Q: What does DFT (PBEsol) give for trigonal ordered Sc0.5Al0.5N (P-3m1) (sheared by +5.4% between the [1-100] and [0001] axes)?
A: The mean NN distance is 2.097 angstrom, the shortest Sc–X distance (X in the first shell) is 2.158 angstrom and the first-shell Sc bond distance (max.) is 2.240 angstrom.